According to PBEsol, PaAl₃ [P6₃/mmc] has a shear modulus of 51 GPa and a tensile modulus of 132 GPa.

According to r2SCAN, Y3TaO7 [C2221] has a shear modulus of 87 GPa and a tensile modulus of 218 GPa.